With PBEsol+DMFT, we obtain for triclinic ZnMnSiO$_5$ [P$\bar{1}$, no. 2] (remark: not the ground state) a largest screened d-shell local moment in the paramagnetic phase of 2.968 μ_B and a max. instantaneous d moment of 3.155 μ_B. Calculations on the neutral Vac$_{Si}$ defect in tetragonal Fe$_6$CoSi [P4/mmm, no. 123] (periodic cell with 32 atoms) with PBEsol+DMFT yield a largest screened d-shell local moment in the paramagnetic phase of 2.092 μ_B and a max. instantaneous d moment of 2.479 μ_B. Calculations on tetragonal Hf$_2$MnRh [P4/mmm, no. 123] with PBEsol+DMFT yield a largest screened d-shell local moment in the paramagnetic phase of 0.104 μ_B, a max. instantaneous d moment of 1.732 μ_B and a quasiparticle mass enhancement factor m*/m$_b$ of 1.125. With PBEsol+DMFT, we obtain for hexagonal Fe$_2$Ge [P$\bar{6}$2m, no. 189] a largest screened d-shell local moment in the paramagnetic phase of 1.936 μ_B, a max. instantaneous d moment of 2.369 μ_B and a quasiparticle mass enhancement factor m*/m$_b$ of 4.064. Calculations on Sn substituting for Al (site 2 of 2) in VFe4Al3 [P4/mmm] (1 in 12) with PBEsol+DMFT yield a largest screened d-shell local moment in the paramagnetic phase of 0.548 μ_B and a max. instantaneous d moment of 1.794 μ_B. With PBEsol+DMFT, we obtain for monoclinic Na$_2$CrF$_4$ (010) [P2$_1$/c, no. 14] (4.7 Å slab) a largest screened d-shell local moment in the paramagnetic phase of 3.908 μ_B and a max. instantaneous d moment of 3.941 μ_B. With PBEsol+DMFT, we obtain for triclinic V$_2$Pt$_3$Se$_5$Te$_5$ [P1, no. 1] a largest screened d-shell local moment in the paramagnetic phase of 1.393 μ_B and a max. instantaneous d moment of 2.162 μ_B. With PBEsol+DMFT, we obtain for trigonal IrCoGeO$_6$ [P$\bar{3}$1m, no. 162] a largest screened d-shell local moment in the paramagnetic phase of 0.000 μ_B, a max. instantaneous d moment of 1.084 μ_B and a quasiparticle mass enhancement factor m*/m$_b$ of 1.005. Calculations on tetragonal Ti$_2$MnFeRh$_2$Al$_2$ [P$\bar{4}$m2, no. 115] with PBEsol+DMFT yield a largest screened d-shell local moment in the paramagnetic phase of 1.244 μ_B and a max. instantaneous d moment of 2.180 μ_B. Calculations on the Mo$_{Ta}$ defect in theta-tantalum mononitride [P$\bar{6}$m2, no. 187] (1 in every 18 substituted) with PBEsol+DMFT yield a largest screened d-shell local moment in the paramagnetic phase of 0.011 μ_B and a max. instantaneous d moment of 1.631 μ_B. Calculations on cubic TaFe [Pm$\bar{3}$m, no. 221] with PBEsol+DMFT yield a largest screened d-shell local moment in the paramagnetic phase of 0.883 μ_B and a max. instantaneous d moment of 1.865 μ_B. With PBEsol+DMFT, we obtain for Sb substituting for Nb in WC-type NbN [P-6m2] (1 in 18) a largest screened d-shell local moment in the paramagnetic phase of 0.063 μ_B and a max. instantaneous d moment of 1.574 μ_B. Calculations on trigonal Ru$_2$Co$_3$Ni [P3m1, no. 156] with PBEsol+DMFT yield a largest screened d-shell local moment in the paramagnetic phase of 0.905 μ_B, a max. instantaneous d moment of 1.660 μ_B and a quasiparticle mass enhancement factor m*/m$_b$ of 2.067. With PBEsol+DMFT, we obtain for NbW3Se5Te3 [P1] a largest screened d-shell local moment in the paramagnetic phase of 0.158 μ_B and a max. instantaneous d moment of 1.704 μ_B. Calculations on the Pt$_{Rh}$ defect in tetragonal RhCoNiAl$_3$ [P4mm, no. 99] (1 in every 4 substituted) with PBEsol+DMFT yield a largest screened d-shell local moment in the paramagnetic phase of 0.318 μ_B and a max. instantaneous d moment of 1.346 μ_B. With PBEsol+DMFT, we obtain for hexagonal ZrMo$_6$P$_4$ [P$\bar{6}$m2, no. 187] a largest screened d-shell local moment in the paramagnetic phase of 0.129 μ_B, a max. instantaneous d moment of 1.757 μ_B and a quasiparticle mass enhancement factor m*/m$_b$ of 1.105. Calculations on a neutral Al vacancy (next to 12 Al) in TiAl7 [Fm-3m] (32-atom cell) with PBEsol+DMFT yield a largest screened d-shell local moment in the paramagnetic phase of 0.227 μ_B and a max. instantaneous d moment of 1.704 μ_B. With PBEsol+DMFT, we obtain for a neutral Sn vacancy (site 2 of 3) in InAuNiSn [P3m1] (36-atom cell) a largest screened d-shell local moment in the paramagnetic phase of 0.060 μ_B and a max. instantaneous d moment of 0.972 μ_B. With PBEsol+DMFT, we obtain for a (100) thin film of YNiSiN (slab thickness of about 7 Å, indexed in the ordered cell, Ni atoms nearest the surface replaced with Co) a largest screened d-shell local moment in the paramagnetic phase of 0.301 μ_B, a max. instantaneous d moment of 1.391 μ_B and a quasiparticle mass enhancement factor m*/m$_b$ of 1.233. Calculations on tetragonal Hf$_2$Ta$_2$NbC$_5$ [I4/mmm, no. 139] with PBEsol+DMFT yield a largest screened d-shell local moment in the paramagnetic phase of 0.061 μ_B, a max. instantaneous d moment of 1.651 μ_B and a quasiparticle mass enhancement factor m*/m$_b$ of 1.016. Calculations on cubic Sr$_2$FeNiO$_6$ [Fm$\bar{3}$m, no. 225] with PBEsol+DMFT yield a largest screened d-shell local moment in the paramagnetic phase of 3.227 μ_B and a max. instantaneous d moment of 3.449 μ_B. Calculations on monoclinic Pt$_6$Ni$_5$Al [C2/m, no. 12] with PBEsol+DMFT yield a largest screened d-shell local moment in the paramagnetic phase of 0.413 μ_B and a max. instantaneous d moment of 1.068 μ_B. With PBEsol+DMFT, we obtain for the neutral O$_{i}$ defect in cubic Sr$_2$MoAlO$_6$ [Fm$\bar{3}$m, no. 225] (periodic cell with 40 atoms) a largest screened d-shell local moment in the paramagnetic phase of 0.713 μ_B and a max. instantaneous d moment of 1.649 μ_B. With PBEsol+DMFT, we obtain for the I$_{Te}$ defect (site 1 of 3) in trigonal ordered MoVS$_{2.5}$Te$_{1.5}$ [P3m1, no. 156] (1 in every 9 substituted) a largest screened d-shell local moment in the paramagnetic phase of 0.655 μ_B and a max. instantaneous d moment of 1.930 μ_B. Calculations on TiPtAu [P4/nmm] with PBEsol+DMFT yield a largest screened d-shell local moment in the paramagnetic phase of 0.107 μ_B, a max. instantaneous d moment of 1.571 μ_B and a quasiparticle mass enhancement factor m*/m$_b$ of 1.120. With PBEsol+DMFT, we obtain for Mg3MnN3 [Cmcm] a largest screened d-shell local moment in the paramagnetic phase of 2.219 μ_B and a max. instantaneous d moment of 2.623 μ_B. With PBEsol+DMFT, we obtain for Heusler FeCo$_2$Ga a largest screened d-shell local moment in the paramagnetic phase of 2.601 μ_B and a max. instantaneous d moment of 2.801 μ_B. With PBEsol+DMFT, we obtain for hexagonal Mn$_3$Ge [P6$_3$/mmc, no. 194] a largest screened d-shell local moment in the paramagnetic phase of 1.548 μ_B and a max. instantaneous d moment of 2.431 μ_B. Calculations on the neutral Vac$_{Pd}$ defect (next to 4 As) in monoclinic Zr$_3$Pd$_3$NiAs$_4$ [Pm, no. 6] (periodic cell with 33 atoms) with PBEsol+DMFT yield a largest screened d-shell local moment in the paramagnetic phase of 0.036 μ_B and a max. instantaneous d moment of 0.991 μ_B. With PBEsol+DMFT, we obtain for the Sb$_{Ni}$ defect in cubic nickel (Ni) [Fm$\bar{3}$m, no. 225] (1 in every 27 substituted) a largest screened d-shell local moment in the paramagnetic phase of 0.332 μ_B and a max. instantaneous d moment of 1.047 μ_B. Calculations on Si substituting for In in Sr3InCrO6 [R-3c] (1 in 4) with PBEsol+DMFT (remark: not the ground state) yield a largest screened d-shell local moment in the paramagnetic phase of 2.917 μ_B and a max. instantaneous d moment of 3.048 μ_B. Calculations on MgCr5Te3Se5 [Cm] with PBEsol+DMFT yield a largest screened d-shell local moment in the paramagnetic phase of 3.916 μ_B and a max. instantaneous d moment of 4.055 μ_B.